Simulation summary

Formula & Symmetry & System & Functional & Remark & Surface energy γ [J m-2] & observed \\
\hline
Lu4Ge3 & I-43d & (111) surface & r2SCAN & - & 1.53 & - \\
monoclinic CuNO$_3$(11$\bar{1}$) slab & Cc, #9 & - & r2SCAN+U+rVV10 & may be polar & 0.34 & - \\
tetragonal Si$_2$BP(114) slab & I$\bar{4}$2d, #122 & - & r2SCAN & may be polar & 1.77 & - \\
monoclinic AgO(11$\bar{1}$) slab & - & - & r2SCAN & - & 0.87 & - \\
monoclinic PtGe$_3$O$_8$(20$\bar{1}$) slab & C2/m, #12 & - & r2SCAN & - & 1.23 & - \\
MgNiIr5CdB2 & P2/m & (20-1) surface & r2SCAN & - & 2.05 & - \\
Ti2Be3Ga & P63/mmc & (21-30) surface & r2SCAN & - & 2.42 & - \\
orthorhombic LiCdTeBr(120) slab & Pmn2$_1$, #31 & - & r2SCAN & - & 0.21 & - \\
tetragonal MgAl$_2$O$_4$(112) slab & I4$_1$/amd, #141 & - & r2SCAN & may be polar & 1.73 & MgAl2O4 (spinel, Fd-3m): mean surface energy = 1.8 J/m² (surface enthalpy, average over faces, derived indirectly, oxide melt solution calorimetry) \\
tetragonal ordered Sn$_{0.25}$Ge$_{0.25}$Si$_{0.5}$(105) slab & I$\bar{4}$2d, #122 & - & r2SCAN & may be polar & 1.20 & - \\
tetragonal Nb$_4$N$_5$(100) slab & I4/m, #87 & - & PBEsol & - & 1.85 & - \\
AgSbO3 & C2/m & (001) surface & r2SCAN & may be polar & 1.31 & - \\
Ba2NdFeO6 & Fm-3m & (210) surface & r2SCAN+U & may be polar & 0.97 & - \\
orthorhombic ThSi(001) slab & Cmcm, #63 & - & r2SCAN+rVV10 & - & 1.38 & - \\
tetragonal Ga$_5$As$_4$(101) slab & I$\bar{4}$m2, #119 & - & r2SCAN+rVV10 & - & 0.79 & - \\
NaSr7Ge8O24 & Pm-3m & (221) surface & r2SCAN & - & 1.39 & - \\